First-principles data

Crystal & Case & Theory & Remark & Result \\
\hline
Ru(0001) surface with a 1/4 ML p(2×2) oxygen adlayer in hcp hollow sites & surface Ru atom (bonded to H and 9 Ru, and to Si of the adsorbate; 1.2 Å below the adsorbate-free surface's top heavy atom) beside intact adsorbed SiH2(NMe2)2, adsorption density 0.99 nm⁻² & PBEsol ΔSCF on r2SCAN+rVV10 geometries & its lab check passed, but had no case like this; at best metastable, as a reacted form is lower; a bond of the surface opens & E$_B$(Ru 3d5/2) (E$_F$ = 0, calibrated to one experimental line) 279.86 eV; Ru 3d5/2 BE shift from the substrate signal -0.13 eV \\
clean (110) surface of RuAl & surface Ru atom (bonded to 6 Al and 4 Ru, and to 2 C of the adsorbate; 0.2 Å above the adsorbate-free surface's top heavy atom; one of 2 alike) beside intact adsorbed RuCp2, adsorption density 1.00 nm⁻² & PBEsol ΔSCF on r2SCAN+rVV10 geometries & its lab check passed, but had no case like this; partly dissociated, with a bond stretched by over 18%; its calibration, in a metal, may not carry over; at best metastable, as a reacted form is lower & E$_B$(Ru 3d5/2) (E$_F$ = 0, calibrated to one experimental line) 278.96 eV \\